{"formula": "Rb3BAs2", "sg": "C2/c", "xc": "G₀W₀@r²SCAN", "minimum over k of E_c(k) − E_v(k) in r2SCAN-based G0W0 [eV]": 3.23, "minimum direct gap minus fundamental gap from G0W0 on top of r2SCAN [eV]": 0.40}
{"formula": "MgZnGeSe4", "sg": "I-4", "case": "start: r²SCAN", "xc": "G₀W₀@r²SCAN", "minimum over k of E_c(k) − E_v(k) in r2SCAN-based G0W0 [eV]": 3.39, "minimum direct gap minus fundamental gap from G0W0 on top of r2SCAN [eV]": 0.00}
{"formula": "LiBePO4", "sg": "Pna21", "xc": "G₀W₀@r²SCAN", "minimum over k of E_c(k) − E_v(k) in r2SCAN-based G0W0 [eV]": 10.36, "minimum direct gap minus fundamental gap from G0W0 on top of r2SCAN [eV]": 0.06}
{"formula": "Tl2MgSnTe4", "sg": "I-42m", "case": "start: r²SCAN", "xc": "G₀W₀@r²SCAN", "minimum over k of E_c(k) − E_v(k) in r2SCAN-based G0W0 [eV]": 1.34, "minimum direct gap minus fundamental gap from G0W0 on top of r2SCAN [eV]": 0.04}